Calculated properties

crystal; symmetry; system; method; remark; result
m-zirconium oxide; -; (Ga_Zr + Ca_Zr) complex; HSE06; -; binding energy of the complex (Ca_Zr (q = -2) + Ga_Zr (q = -1) → (Ca_Zr–Ga_Zr) (q = -3), positive if bound) -0.06 eV
HfZrO4 (hafnium zirconate); Pc; (Ta_Hf + Si_Hf) complex, an ordered alloy; r2SCAN; "some electrons of Si_Hf–Ta_Hf(-2) may be the host's own; some electrons of Si_Hf(-2) may be the host's own"; binding energy of the complex (Si_Hf (q = -2) + Ta_Hf (q = 0) → (Si_Hf–Ta_Hf) (q = -2), positive if bound) 0.29 eV
monoclinic HfO2; P21/c; In on Hf's site next to Y on Hf's site; r2SCAN; -; binding energy of the complex (In_Hf (q = -1) + Y_Hf (q = -1) → (In_Hf–Y_Hf) (q = -2), positive if bound) -0.16 eV
CuAu-I ordered InGaAs2; -; (Va_In + Sn_In) complex, an ordered alloy; HSE06; "Sn_In–v_In can rearrange into a lower defect; v_In can rearrange into a lower defect"; "binding energy of the complex (Sn_In (q = +1) + Va_In (q = -1) → (Sn_In–Va_In) (q = 0), positive if bound) 0.35 eV; binding energy of the complex (Sn_In (q = +1) + Va_In (q = -2) → (Sn_In–Va_In) (q = -1), positive if bound) 0.62 eV; binding energy of the complex (Sn_In (q = +1) + Va_In (q = -2) + e⁻ → (Sn_In–Va_In) (q = -2), positive if bound) 0.80 eV"
B4 zinc(II) oxide; -; (Va_Zn + Li_Zn) complex; HSE06; Li_Zn probably holds its hole too weakly here; "binding energy of the complex (Fermi level in the middle of the gap, positive if bound) -0.16 eV; binding energy of the complex (Fermi level at the conduction band minimum, positive if bound) -0.91 eV"
monoclinic gallia; -; (Hf_Ga + Ca_Ga) complex; HSE06; -; "binding energy of the complex (Ca_Ga (q = 0) + Hf_Ga (q = +1) → (Ca_Ga–Hf_Ga) (q = +1), positive if bound) 0.27 eV; binding energy of the complex (Ca_Ga (q = -1) + Hf_Ga (q = +1) → (Ca_Ga–Hf_Ga) (q = 0), positive if bound) 0.55 eV"
corundum (aluminium oxide); -; (Y_Al + Cl_O) complex; HSE06; -; "binding energy of the complex (Fermi level at the valence band maximum, positive if bound) 0.33 eV; binding energy of the complex (Fermi level in the middle of the gap, positive if bound) 0.46 eV; binding energy of the complex (neutral pair from neutral constituents, positive if bound) 0.58 eV"
zincblende zinc(II) selenide; -; (Va_Zn + Va_Zn) complex; HSE06; "v_Zn–v_Zn(0) can rearrange into a lower defect; the host may rearrange around v_Zn–v_Zn(0); v_Zn–v_Zn can rearrange into a lower defect; the host may rearrange around v_Zn(+1)"; binding energy of the complex (Fermi level at the valence band maximum, positive if bound) 1.30 eV